At the DFT (r2SCAN) level, the (11-20) surface of rhombohedral Ca3SiO5 (space group R3m) shows a surface energy of 1.37 J/m2. At the DFT (r2SCAN) level, the (10-17) facet of Y5N3S2 (space group R-3m) shows a surface energy of 1.12 J/m2. According to DFT (r2SCAN), the (301) facet of Pd2Cu11Zn7 (space group Pmmm) has a surface energy of 1.43 J/m2. According to DFT (r2SCAN), the (111) facet of Sr3Ta2O8 (space group C2/c) has a surface energy of 0.66 J/m2. At the DFT (r2SCAN) level, the (110) facet of Dy6CdTiO12 (space group Cm) (remark: may be polar) shows a surface energy of 1.31 J/m2. At the DFT (r2SCAN) level, the (10-2) facet of NaAlSi6O(CN2)4N6 (space group P2_1) shows a surface energy of 1.18 J/m2. According to DFT (r2SCAN), the (010) facet of Nb5Ni2B5 (space group Cmcm) (spin-unpolarized) has a surface energy of 3.27 J/m2. According to r2SCAN+rVV10, the (011) surface of BaSrPH (space group P21/c) (remark: perhaps lowered by a distortion) has a surface energy of 0.60 J/m2. At the DFT (r2SCAN) level, the (110) facet of Mn2GeSi (space group P2_1) shows a surface energy of 1.29 J/m2. According to DFT (r2SCAN), the (110) facet of WTc4Si3 (space group I4/mcm) has a surface energy of 2.31 J/m2. At the DFT (r2SCAN) level, the (0001) facet of Y3Zn2Al2Si4P (space group R3m) shows a surface energy of 0.96 J/m2. According to DFT (r2SCAN), the (103) surface of CuFe4AlS8 (space group P-4) has a surface energy of 0.59 J/m2.